First-principles data

Q: What does r2SCAN give for an O atom (bonded to 1 In, 1 Ga and 1 Zn; 3.07 Å from the defect) at an O vacancy holding two H (charge 0; as two H on metals; the missing O was bonded to 1 Ga and 3 Zn; nearest metals Zn at 1.9 Å, Zn at 2.0 Å, Zn at 2.5 Å, Ga at 3.2 Å and Zn at 3.3 Å) in a-InGaZnO (In:Ga:Zn = 2:1:3) (remark: not checked against measurements; a learned potential made the glass; with the core hole its sign may differ)?
A: The initial-state O 1s core-level shift (CLS) from the mean O binding energy in the defect-free film is 0.06 eV and the O 1s binding energy shift without final-state effects, relative to the same atom in the absence of the defect is -0.04 eV.

Task: estimate the r2SCAN result for an O atom (bonded to 1 In and 2 Ga; 3.18 Å from the defect) at an O vacancy with one H 3.0 Å away (charge -1; as H on metal; the missing O was bonded to 3 Ga; the metals nearest to the vacant site are Ga at 1.4 Å, Ga at 1.7 Å, Ga at 2.2 Å, Ga at 3.5 Å and Ga at 3.5 Å) in amorphous In-Ga oxide (In:Ga = 1:5) (remark: not checked against measurements; a learned potential made the glass; metals trap two of the electrons, and in HSE06 such forms are almost never as stable as charge +1; includes a lasting rearrangement of the glass; without the cell's charged background, about 0.2 eV higher per unit of positive charge; with the core hole its sign may differ).
Answer: initial-state O 1s core-level shift (CLS) from the mean O binding energy in the defect-free film -0.88 eV and O 1s binding energy shift without final-state effects, relative to the same atom in the absence of the defect -0.26 eV

Task: estimate the r2SCAN result for an O atom (bonded to 1 Ga and 2 Zn; 3.37 Å from the defect) at interstitial H (charge -1; as H on metal; nearest metals Zn at 1.6 Å, Zn at 1.9 Å, Ga at 2.5 Å, Zn at 2.6 Å and Ga at 3.0 Å) in amorphous In-Ga-Zn oxide (In:Ga:Zn = 1:1:2) (remark: not checked against measurements; a learned potential made the glass; usually not the lowest form at this charge; without the cell's charged background, about 0.2 eV higher per unit of positive charge; with the core hole its sign may differ).
Answer: initial-state O 1s core-level shift (CLS) from the mean O binding energy in the defect-free film 0.12 eV and O 1s binding energy shift without final-state effects, relative to the same atom in the absence of the defect 0.05 eV

Q: What does r2SCAN give for an O atom (bonded to 2 Ga and 1 Zn; 3.40 Å from the defect) at interstitial H (charge +1; as a hydroxyl; nearest metals Ga at 2.4 Å, Ga at 2.5 Å, Zn at 2.5 Å, Ga at 2.6 Å and Ga at 3.4 Å) in amorphous ternary oxide containing gallium and zinc in a mole ratio of 2 to 1 (remark: not checked against measurements; a learned potential made the glass; includes a lasting rearrangement of the glass; without the cell's charged background, about 0.2 eV higher per unit of positive charge; with the core hole its sign may differ)?
A: The initial-state O 1s core-level shift (CLS) from the mean O binding energy in the defect-free film is -0.03 eV and the O 1s binding energy shift without final-state effects, relative to the same atom in the absence of the defect is -0.37 eV.

Q: What does r2SCAN give for an O atom (bonded to 1 In and 3 Zn; 3.98 Å from the defect) at an O vacancy holding one H (charge -1; as H on metal; the missing O was bonded to 4 Zn; nearest metals Zn at 1.8 Å, Zn at 1.9 Å, Zn at 2.1 Å, Zn at 2.1 Å and Ga at 3.5 Å) in a-InGaZnO (In:Ga:Zn = 5:1:6) (remark: not checked against measurements; a learned potential made the glass; it may ionize in a larger cell; metals trap two of the electrons, and in HSE06 such forms are almost never as stable as charge +1; without the cell's charged background, about 0.2 eV higher per unit of positive charge; with the core hole its sign may differ)?
A: The initial-state O 1s core-level shift (CLS) from the mean O binding energy in the defect-free film is 0.11 eV and the O 1s binding energy shift without final-state effects, relative to the same atom in the absence of the defect is -0.30 eV.

Q: What does r2SCAN give for an O atom (of a hydroxyl; neighbours Ga at 1.88 Å (which has 4 O), Ga at 1.92 Å (4 O); H at 0.976 Å; 0.98 Å from the defect) at an O vacancy holding two H (charge +2; as one H on metal and a hydroxyl; the missing O was bonded to 3 Ga; nearest metals Ga at 1.8 Å, Ga at 1.9 Å, Ga at 2.3 Å, Ga at 3.0 Å and Ga at 3.7 Å) in amorphous Ga2O3 (a-Ga2O3) (remark: not checked against measurements; a learned potential made the glass; without the cell's charged background, about 0.2 eV higher per unit of positive charge; with the core hole its sign may differ)?
A: The initial-state O 1s core-level shift (CLS) from the mean O binding energy in the defect-free film is 1.35 eV and the O 1s binding energy shift without final-state effects, relative to the same atom in the absence of the defect is 2.10 eV.

Task: estimate the r2SCAN result for an O atom (bonded to 2 In and 1 Ga; 3.13 Å from the defect) at an O vacancy holding two H (charge +2; as one H on metal and a hydroxyl; the missing O was bonded to 3 Ga; nearest metals Ga at 2.0 Å, Ga at 2.1 Å, Ga at 2.3 Å, Ga at 2.8 Å and Ga at 3.1 Å) in amorphous In-Ga oxide (In:Ga = 1:2) (remark: not checked against measurements; a learned potential made the glass; without the cell's charged background, about 0.2 eV higher per unit of positive charge; with the core hole its sign may differ).
Answer: initial-state O 1s core-level shift (CLS) from the mean O binding energy in the defect-free film -0.07 eV and O 1s binding energy shift without final-state effects, relative to the same atom in the absence of the defect 0.06 eV

Q: What does r2SCAN give for an O atom (bonded to 2 In and 1 Ga; 3.26 Å from the defect) at interstitial H (charge +1; as a hydroxyl; nearest metals Ga at 2.4 Å, Ga at 2.4 Å, Ga at 2.8 Å, Zn at 3.0 Å and Ga at 3.1 Å) in a-InGaZnO (In:Ga:Zn = 1:4:1) (remark: not checked against measurements; a learned potential made the glass; without the cell's charged background, about 0.2 eV higher per unit of positive charge; with the core hole its sign may differ)?
A: The initial-state O 1s core-level shift (CLS) from the mean O binding energy in the defect-free film is 0.22 eV and the O 1s binding energy shift without final-state effects, relative to the same atom in the absence of the defect is 0.02 eV.